Calculated properties

Q: What does LDA give for Zr2CN (Fmmm, orthorhombic)?
A: The density of states within about 0.4 eV of the Fermi energy is 0.230 states/eV per atom.

Q: What does PBEsol give for VP2O7 (P21/c) (-1.6% biaxial strain in the (001) plane) (remark: doubtful)?
A: The density of states within about 0.4 eV of the Fermi energy is 0.312 states/eV per atom and the electron spin polarization in an energy window around E_F is 99.64 %.

Q: What does r2SCAN+D3(BJ) give for the tantalum tungsten molybdenum sulfide TaWMo2S8 (Imm2, orthorhombic)?
A: The density of states within about 0.4 eV of the Fermi energy is 0.198 states/eV per atom.

Q: What does GFN1-xTB (tight binding) give for SnSi5Ge5C (Pm, monoclinic)?
A: The density of states within about 0.4 eV of the Fermi energy is 0.148 states/eV per atom.

Task: estimate the PBEsol result for the tungsten molybdenum carbide WMo6C7 (P-6m2, hexagonal).
Answer: density of states within about 0.4 eV of the Fermi energy 0.214 states/eV per atom

Q: What does revTPSS give for the zinc tin oxide ZnSn5O6 (Pm, monoclinic) (at 2.5 GPa)?
A: The density of states within about 0.4 eV of the Fermi energy is 0.088 states/eV per atom.

Q: What does optB88-vdW give for Sc2TeSe (P3m1, trigonal)?
A: The density of states within about 0.4 eV of the Fermi energy is 0.603 states/eV per atom.

Task: estimate the SCAN result for the platinum nickel silicide PtNiSi2 (Pmc21, orthorhombic) (+2.4% biaxial strain in the (010) plane) (remark: doubtful: the average over energy may be far from the value at the Fermi level itself, and can even change the other way).
Answer: density of states within about 0.4 eV of the Fermi energy 0.262 states/eV per atom

Q: What does r²SCAN give for HfNb2C3 (C2/m) (C2/m order with 39% unlike pairs)?
A: The density of states within about 0.4 eV of the Fermi energy is 0.293 states/eV per atom.

Task: estimate the r²SCAN result for TaNbN2 (P3m1) (at 10 GPa).
Answer: density of states within about 0.4 eV of the Fermi energy 0.262 states/eV per atom

Task: estimate the PBE result for Ir2CoAl3 (C2/m) (-1.2% uniaxial strain along [010]).
Answer: density of states within about 0.4 eV of the Fermi energy 0.320 states/eV per atom, electron spin polarization in an energy window around E_F 15.40 % and largest local spin magnetic moment μ_spin 0.227 μB

Q: What does PBE give for the zirconium tantalum niobium nitride ZrTaNbN3 (Amm2, orthorhombic) (+1.5% uniaxial strain along [100], other dimensions held)?
A: The density of states within about 0.4 eV of the Fermi energy is 0.327 states/eV per atom.

Q: What does PBE give for wurtzite MnO (P63mc, hexagonal) (no spin)?
A: The density of states within about 0.4 eV of the Fermi energy is 0.794 states/eV per atom.

Task: estimate the LDA+SOC result for TiTaGeSi3 (C222) (-4.5% biaxial strain in the (010) plane, other dimensions held).
Answer: density of states within about 0.4 eV of the Fermi energy 0.278 states/eV per atom

Task: estimate the PBE result for La5Pb3 intermetallic (P63/mcm, hexagonal) (+2.4% biaxial strain in the (0001) plane, other dimensions held).
Answer: density of states within about 0.4 eV of the Fermi energy 1.159 states/eV per atom, elastic strain energy 14.57 meV per atom and ⟨σ_∥⟩ (tension positive) 2.581 GPa

Task: estimate the PBE result for the nickel germanide Ni2Ge (Pnma, orthorhombic) (-1.5% biaxial strain in the (010) plane).
Answer: density of states within about 0.4 eV of the Fermi energy 0.496 states/eV per atom, elastic strain energy 3.487 meV per atom and ⟨σ_∥⟩ (tension positive) -3.248 GPa

Task: estimate the PBEsol result for the hafnium zirconium nitride Hf7ZrN8 (P-6m2, hexagonal) (-1% biaxial strain in the (10-10) plane).
Answer: density of states within about 0.4 eV of the Fermi energy 0.229 states/eV per atom, elastic strain energy 4.690 meV per atom and ⟨σ_∥⟩ (tension positive) -6.540 GPa

Task: estimate the LDA result for A-site-ordered spinel Cr4GaCuS8 (remark: doubtful).
Answer: density of states within about 0.4 eV of the Fermi energy 0.203 states/eV per atom and electron spin polarization in an energy window around E_F 31.95 %

Q: What does LDA give for NiPtCd2Al8 intermetallic (P2/m, monoclinic) (+1.5% biaxial strain in the (001) plane)?
A: The density of states within about 0.4 eV of the Fermi energy is 0.316 states/eV per atom.

Task: estimate the PBEsol result for Co6HfGe3Si3 (P-6m2, hexagonal) (-0.75% uniaxial strain along [11-20]).
Answer: density of states within about 0.4 eV of the Fermi energy 0.670 states/eV per atom, elastic strain energy 0.729 meV per atom and longitudinal stress in uniaxial tension (+) or compression (−) -2.363 GPa

Q: What does PBE give for Pd2TeSe3 (P21) (+1% uniaxial strain along [001], other dimensions held)?
A: The density of states within about 0.4 eV of the Fermi energy is 0.565 states/eV per atom.

Task: estimate the PBE result for Ti4NiCu3Al4 (Pm) (+1.5% biaxial strain in the (001) plane).
Answer: density of states within about 0.4 eV of the Fermi energy 0.840 states/eV per atom, electron spin polarization in an energy window around E_F 3.58 %, largest local spin magnetic moment μ_spin 0.837 μB, elastic strain energy 4.977 meV per atom and ⟨σ_∥⟩ (tension positive) 3.690 GPa

Task: estimate the vdW-DF-cx result for Au2V3S6Te (P-62m) (on the lattice of Ag2V3S6Te) (remark: doubtful: the average over energy may be far from the value at the Fermi level itself, and can even change the other way).
Answer: density of states within about 0.4 eV of the Fermi energy 0.449 states/eV per atom

Task: estimate the PBE+D3 result for AgCuAs2S2 (Pmn21) (-3% biaxial strain in the (010) plane).
Answer: density of states within about 0.4 eV of the Fermi energy 0.078 states/eV per atom